First-principles data

Crystal & Space group & Theory & Formation energy per atom [eV/atom] \\
\hline
K2Zn(SeO4)2·6H2O & P21/c & DFT-r2SCAN & -1.2 \\